When SrZnOSe [No. 186] is calculated with r2SCAN with the gap of HSE06, with independent particles, the optical constant k of the film at 193 nm is 1.37 and the 193 nm refractive index (RI) of the film is 2.47.

When (NO)(PF6) (nitrosonium hexafluorophosphate) [No. 9] is calculated with HSE, the computed E_g^dir is 4.72 eV.